When K<sub>2</sub>GaH<sub>5</sub> in P4/mmm is calculated with DFT-PBEsol (remark: without LO-TO splitting), the highest optical phonon frequency at Γ is 1426 cm⁻¹.